Calculated properties

Task: estimate the GW (G0W0@PBEsol) result for AsF6Tl [R-3] ((11-20)-plane biaxial strain: +3%, cell clamped out of plane).
Answer: calculated band gap 8.96 eV